Simulation summary

Ge5SSe3Te in R3m, rhombohedral
functional: DFT-PBEsol
remark: doubtful: it relaxed to a cell whose proportions differ from the given one's by over 8%
ΔE_f: -0.21 eV/atom

Pb2CuO2F2 in I4/mmm, tetragonal
functional: DFT (LDA)
volume per atom: 14.0 Å3/atom